Computed values

Tl2WCl6 (Fm-3m), (111) surface, 5.8 Å film; DFT-LDA; computed band gap 0.00 eV
CuCl (P42/ncm), sheet, 3 layers; PBE+D3(BJ); computed band gap 2.27 eV [lab value: bulk CuCl (F-43m): band gap = 3.4 eV (direct)]